Calculated properties

HSE run on CaScNi2Al4 (space group Amm2) finished: average DOS within approximately ±0.2 eV of the Fermi level = 0.395 states/eV per atom
GGA-PBEsol run on VW₂Si₆(110) (space group I4/mmm, #139), film 9.0 angstroms in thickness finished: average DOS within approximately ±0.2 eV of the Fermi level = 0.647 states/eV per atom
HSE12s run on Zr2TiC2 (space group C2/m), (010) surface, 4.7 Å film finished: average DOS within approximately ±0.2 eV of the Fermi level = 0.613 states/eV per atom
r²SCAN run on CoPt₅(10-10) (space group P-62m, #189), film 16.4 angstroms in thickness (remark: doubtful) finished: average DOS within approximately ±0.2 eV of the Fermi level = 0.976 states/eV per atom, electron spin polarization in an energy window around E_F = -36.52 %
DFT-LDA run on TiCoSn (space group P6₃/mmc, #194) finished: average DOS within approximately ±0.2 eV of the Fermi level = 0.876 states/eV per atom
GGA-PBEsol run on Heusler YCu2In (space group Fm-3m) finished: average DOS within approximately ±0.2 eV of the Fermi level = 0.349 states/eV per atom, average electron speed at the Fermi level = 6.854 10⁵ m/s
HSEsol run on Hf₃Pt₂NiAl₃(10-10) (space group P-62m, #189), film 18.3 angstroms in thickness (remark: doubtful) finished: average DOS within approximately ±0.2 eV of the Fermi level = 0.308 states/eV per atom
r²SCAN run on ScZrGa₄ (space group Imm2, #44) finished: average DOS within approximately ±0.2 eV of the Fermi level = 0.377 states/eV per atom